DFT results

## BiSSbTe$_{2}$, neutral antimony-on-tellurium antisite defect (next to 2 Bi and 1 Sb) in a sheet, 20 atoms per supercell
PBEsol results
distance between the outermost atomic planes: 7.016 Å
mean outward displacement of first-shell atoms from the defect site: -0.080 Å
largest host-atom relaxation distance: 0.170 Å